DFT results

[BEEF-vdW] HfTaV2O6 in R3, on the lattice of TiTaV2O6: magnetization M = 0.50 μ_B/atom
[HSE06] SnGaLiSe4 in Ama2: energy relative to the I-4 ordering = 70.25 meV per atom
[LDA] Zr4P3O in Cmmm, +2.4% shear strain between [001] and [010]: DOS within ~0.2 eV of E_F = 0.499 states/eV per atom, energy relative to the unstrained structure = 1.505 meV per atom, stress in shear = 1.269 GPa
[HSE06] In3Ga2As2Sb3 in Cm: theoretical VBM–CBM gap = 0.18 eV
[r2SCAN] Ba2Ag4Sn3Bi in P-4m2: ΔH_f = -0.41 eV per atom
[HSEsol] CoRhMo in P21/m: theoretical VBM–CBM gap = 0.00 eV
[PET-OMAD-S (machine-learned potential)] Mg3Cd3S2Se4 in P3m1, uniaxially strained by -1% along [11-20]: cell volume per atom = 25.9 Å³/atom
[PBEsol+U+D3(BJ)] ULi4Na2O6 in P-3m1: cell volume per atom = 12.5 Å³/atom
[SOGGA] Zn3Pt4Mg in I4/mmm, under biaxial strain of -2.4% in the (100) plane: cell volume per atom = 13.8 Å³/atom
[SevenNet-l3i5 (machine-learned potential)] Mg2AsSb3 in Cmc21: cell volume per atom = 33.5 Å³/atom
[HSE06] Cr2MnSiSe6 in R3: largest atomic spin magnetic moment = 4.513 μ_B
[PBEsol] mu-Nb6Co7 in R-3m, +2% uniaxial strain along [0001] (remark: doubtful): magnetization M = 0.00 μ_B/atom
[r2SCAN] CdZnCa2Ba2 in Amm2: theoretical VBM–CBM gap = 0.00 eV
[MS2] WMoO6 in R3m, -0.5% biaxial strain in the (0001) plane (remark: doubtful): hole effective mass (harmonic mean over directions) = 1.685 m_0
[rev-vdW-DF2] BaGe2 in P6/mmm: ΔH_f = -0.53 eV per atom
[optB88-vdW] C8H28F6N2O4V2 in P-1: theoretical VBM–CBM gap = 1.36 eV
[SevenNet-0 (machine-learned potential)] GePb6C6Sn in R3m: compression modulus = 84 GPa
[HSE06] UNaSe4 in R-3m (remark: doubtful: this method may have relaxed the cell to another structure than the given one): ΔH_f = -0.82 eV per atom
[r2SCAN] Nb2SbO7F in Cmmm: conduction-band effective mass = 0.35 m_0
[PET-OMat-S (machine-learned potential)] Au2Pd4PtNi in I4/mmm: lowest zone-center optical phonon frequency (negative if imaginary) = 72.13 cm^-1
[HLE17] Fe2Ba3GeO9 in P-3m1 (remark: doubtful): DOS within ~0.4 eV of E_F = 0.322 states/eV per atom
[HSE06] SnGe5 in P21/m, under biaxial strain of +1.5% in the (001) plane: theoretical VBM–CBM gap = 0.00 eV
[PBEsol] In3AlAg6 in Cm: cell volume per atom = 18.4 Å³/atom
[HSE06] NbKO3 in P4mm: theoretical VBM–CBM gap = 2.95 eV